First-principles data

* ordered GaP0.2As0.8 in I-4m2, tetragonal: PET-OMAD-S (machine-learned potential) isotropic shear modulus μ (Hill approximation) 38.21 GPa, Hill-averaged Young's modulus 96.17 GPa, C11 125.5 GPa, C12 24.48 GPa, C13 49.04 GPa, C33 100.8 GPa